Simulation summary

When C on N's site next to C on N's site in Si2N2O (Cmc21) (charge 0, spin 1, about C1 symmetry) is calculated with HSE06 (remark: such values missed their lab check; not corrected for spin contamination), the zero-field splitting D (spin-spin part only) is 2799 MHz and the size of the zero-field splitting E (spin-spin part only) is 628 MHz.